DFT results

formula; space group; functional; nearest-neighbour P–O distance [angstrom]; nearest-neighbour P–N distance [angstrom]; nearest-neighbour Na–O distance [angstrom]
Na2PO2N; Cmc21; r2SCAN meta-GGA; 1.56; 1.62; 2.30